At the PBE level, RbCdF3 (space group Pm-3m) (remark: doubtful) shows a hole mass (harmonic mean over directions) of 1.102 m_e.

According to GLLB-SC, spinel tritin tetranitride (under 3 GPa) (remark: doubtful) has a hole mass (harmonic mean over directions) of 1.357 m_e.

According to PBEsol, zinc-blende CdSe (space group F-43m) has a hole mass (harmonic mean over directions) of 0.129 m_e. In the lab, CdSe (P63mc) shows a hole mass of 0.6 m_e.

According to GFN1-xTB (tight binding), ordered W$_{0.5}$Mo$_{0.5}$Se$_2$ (space group No. 12) (uniaxial strain ∥ [010]: -1.5%) has a hole mass (harmonic mean over directions) of 1.173 m_e, an energy relative to the unstrained cell of 2.096 meV/atom and a uniaxial stress, positive in tension of -2.380 GPa.

According to LDA, Cu2InGaO4 (space group C2/m) (-1% uniaxial strain along [001]) (remark: doubtful) has a hole mass (harmonic mean over directions) of 2.311 m_e.

According to PBEsol, Li$_2$NbBiO$_6$ (space group No. 146) (biaxial ε$_∥$ = +3%, (0001) plane) (remark: doubtful) has a hole mass (harmonic mean over directions) of 3.266 m_e.

At the vdW-DF level, HfWO$_5$ (space group No. 107) (remark: doubtful) shows a hole mass (harmonic mean over directions) of 1.682 m_e.

At the r2SCAN level, Mg2GeSnO6 (space group Cc) shows a hole mass (harmonic mean over directions) of 4.416 m_e.

According to PBE+D3(BJ), ordered W$_{0.5}$Mo$_{0.5}$S$_2$ (space group No. 164) (biaxially strained by +1.5% in the (0001) plane, cell otherwise fixed) has a hole mass (harmonic mean over directions) of 0.667 m_e, an energy relative to the unstrained cell of 6.587 meV/atom and a mean in-plane stress, positive in tension of 4.198 GPa.

According to TASK, half-Heusler ZrCoBi has a hole mass (harmonic mean over directions) of 1.136 m_e.

At the GFN1-xTB (tight binding) level, willemite-II trisilicon tetranitride (space group No. 220) (uniaxial strain ∥ [111]: +0.75%) (remark: doubtful) shows a hole mass (harmonic mean over directions) of 2.394 m_e.

According to PBE, BaMg2S3 (space group Cmcm) has a hole mass (harmonic mean over directions) of 1.753 m_e.

According to PBE, GeSi$_2$N$_4$ (space group No. 160) (uniaxial strain ∥ [1$\bar{1}$00]: +2.4%) has a hole mass (harmonic mean over directions) of 0.839 m_e and a uniaxial stress, positive in tension of 11.80 GPa.

At the PBE level, PbMg$_3$Se$_2$Te$_2$ (space group No. 160) shows a hole mass (harmonic mean over directions) of 0.358 m_e.

At the PBE level, ordered Zn$_{0.5}$Cd$_{0.5}$Te (space group No. 156) (uniaxial strain ∥ [11$\bar{2}$0]: -1.5%) shows a hole mass (harmonic mean over directions) of 0.217 m_e, an energy relative to the unstrained cell of 1.144 meV/atom and a uniaxial stress, positive in tension of -0.679 GPa.

At the r2SCAN level, Ba$_4$GaTaO$_8$ (space group No. 12) shows a hole mass (harmonic mean over directions) of 3.528 m_e.

At the PBEsol level, Pb$_3$Ti$_2$O$_7$ (space group No. 139) shows a hole mass (harmonic mean over directions) of 0.440 m_e.

At the rev-vdW-DF2 level, CdSnO2 (space group P4mm) shows a hole mass (harmonic mean over directions) of 0.725 m_e.

According to WC, Li$_3$SI (space group No. 146) has a hole mass (harmonic mean over directions) of 0.748 m_e.

According to PBEsol, monoclinic GaAlO3 (space group C2/m) (-3% biaxial strain in the (001) plane) has a hole mass (harmonic mean over directions) of 2.286 m_e, an energy relative to the unstrained cell of 20.71 meV/atom and a mean in-plane stress, positive in tension of -10.13 GPa.

According to optB88-vdW, Ag$_2$TaNbO$_6$ (space group No. 148) (+2% strain along the [0001] axis, no transverse cell relaxation) has a hole mass (harmonic mean over directions) of 1.698 m_e.

According to PBEsol+U, Cd$_3$MgS$_3$Se (space group No. 160) has a hole mass (harmonic mean over directions) of 0.367 m_e.

At the GLLB-SC level, MgZnSe2 (space group P3m1) shows a hole mass (harmonic mean over directions) of 0.422 m_e.

According to PBE, Ba$_4$PbSn$_5$O$_{15}$ (space group No. 123) ([100]–[001] shear strain: +6.75%) (remark: doubtful) has a hole mass (harmonic mean over directions) of 1.038 m_e.